Q: What does r²SCAN, quasi-harmonic to first order give for Nd4Na5Ge4O16F (I-4)?
A: The mean linear thermal expansion coefficient at room temperature from r2SCAN is 13.1 ppm/°C, the linear thermal expansivity α averaged from 300 K to 1000 K using the r2SCAN meta-GGA is 14.3 ppm/°C, the r2SCAN Grüneisen parameter γ at room temperature is 1.48 and the αV BT (300 K, r²SCAN) is 3.54 MPa/K.

Q: What does r²SCAN, quasi-harmonic to first order give for TaLaO4 (C2/c)?
A: The mean linear thermal expansion coefficient at room temperature from r2SCAN is 10.5 ppm/°C, the r2SCAN Grüneisen parameter γ at room temperature is 1.73, the αV BT (300 K, r²SCAN) is 4.03 MPa/K, the coefficient of thermal expansion αa in the a direction at room temperature calculated with r2SCAN is -2.4 ppm/°C, the αb (300 K, r2SCAN) is 15.6 ppm/°C and the thermal expansion coefficient along the c axis at room temperature calculated with r2SCAN is 15.2 ppm/°C.
Measurements on TaLaO4 (layered perovskite) find a linear thermal expansion coefficient of 5.33 10⁻⁶/K (dilatometry).

Q: What does r²SCAN, quasi-harmonic to first order give for rock-salt MnSe?
A: The mean linear thermal expansion coefficient at room temperature from r2SCAN is 16.2 ppm/°C, the linear thermal expansivity α averaged from 300 K to 1000 K using the r2SCAN meta-GGA is 16.6 ppm/°C, the r2SCAN Grüneisen parameter γ at room temperature is 1.73 and the αV BT (300 K, r²SCAN) is 3.47 MPa/K.

Q: What does r²SCAN, quasi-harmonic to first order give for FeB-type MnB (Pnma)?
A: The mean linear thermal expansion coefficient at room temperature from r2SCAN is 7.0 ppm/°C, the linear thermal expansivity α averaged from 300 K to 1000 K using the r2SCAN meta-GGA is 9.0 ppm/°C, the r2SCAN Grüneisen parameter γ at room temperature is 1.51 and the αV BT (300 K, r²SCAN) is 5.28 MPa/K.